crystal, space group, theory, Im ε_inter at ħω = 0.5 eV, Im ε_inter at ħω = 0.75 eV, Im ε_inter at ħω = 1 eV, Im ε_inter at ħω = 1.25 eV, Im ε_inter at ħω = 1.5 eV, Im ε_inter at ħω = 2 eV
CaY2Pd, P4/mmm, r²SCAN, 41, 24, 31, 20, 16, 12